First-principles data

[r2SCAN+rVV10, from the Fermi surface] CdHgMg [I4mm]: average unscreened plasma frequency = 6.87 eV
[PBEsol] RhPdP [F-43m]: formation energy per atom = -0.6 eV atom⁻¹
[a model fitted to full electron-phonon transport (PBEsol, on bands fitted to HSE06's, with spin-orbit coupling)] AgI2Tl [I4/mcm], carriers: electrons: peak directionally averaged thermoelectric power factor for electrons, predicted by a model fit to full matrix elements = 3.5 μW/(cm K²)
[r2SCAN+rVV10] ordered Mg0.75Cd0.25Po [I-42m]: a-axis lattice thermal conductivity at 300 K (r2SCAN, phonon BTE) = 3.01 W m⁻¹ K⁻¹, phonon thermal conductivity along b at 300 K from r²SCAN Boltzmann transport calculations = 3.01 W m⁻¹ K⁻¹, lattice thermal conductivity along the c axis at 300 K (BTE, r2SCAN) = 2.99 W m⁻¹ K⁻¹, phonon MFP at 50% of cumulative κ_L at 300 K from the Boltzmann transport equation with r2SCAN = 154.8 nm, average LTC at 300 K excluding isotope scattering, from r2SCAN Boltzmann transport calculations = 3.02 W m⁻¹ K⁻¹, r2SCAN+rVV10 four-phonon scattering fraction for heat-carrying modes at 300 K = 29 %
[r2SCAN+D4] Mo4P3Te2 [R3m]: total magnetic moment per atom = 0.0 μ_B/atom
[r2SCAN+rVV10] GeNb5Sb2 [I4/mcm]: crystallographic density D_x = 8.96 g/cm^3, formation energy with respect to competing phases = 38 meV atom⁻¹, E_coh = 5.85 eV atom⁻¹, N(E_F) = 0.56 per eV per atom
[r²SCAN] Ag3Au2In [Pmmm]: formation energy per atom = -0.1 eV atom⁻¹
[vdW-DF-cx] Li3BC2 [Cm]: volume = 10 Å^3/atom
[r²SCAN] B6MgSc4(010) slab [Cmmm]: surface formation energy = 0.9 J/m^2
[r²SCAN] SrAgAl4Si2 [R-3m], (10-14) surface: work function φ = 3.8 eV
[r²SCAN] MgN17Sc4Ti11 [P1], wavelength: 633, thickness: 10: ⟨σ_abs⟩/V over the 400–700 nm band for a small sphere in H₂O = 14.6 μm² per μm³, ⟨σ_abs⟩/V over the 700–1350 nm band for a small sphere in H₂O = 17.2 μm² per μm³, average interband ε_2 from 800 to 2500 nm = 24.2
[r²SCAN] Be3P4SeSn2 [P1]: formation energy per atom = -0.4 eV atom⁻¹
[r²SCAN] MgCo2O4 [Cmcm]: bulk modulus = 228 GPa
[HSE06] ZnGe2O5 [Pmma]: calculated smallest direct gap = 3.47 eV, crystallographic density D_x = 4.62 g/cm^3, formation energy with respect to competing phases = 58 meV atom⁻¹
[r²SCAN] B4Th [P4/mbm]: electrical resistivity of a square nanowire 8 nm wide at 300 K (r2SCAN) = 14.8 uOhm cm
[r²SCAN] Sc7Se8 [Fm-3m]: total magnetic moment per atom = 0.0 μ_B/atom